a 6-atom Mo cluster on α-cristobalite SiO2(101) with 4.9 Si-CH3 per nm² was studied in r2SCAN+rVV10 (remark: this method missed its lab check; reactions weren't searched for, so a lower one may exist), where its ΔE (surface-bond-breaking vs lowest-energy intact configuration) equals -0.85 eV.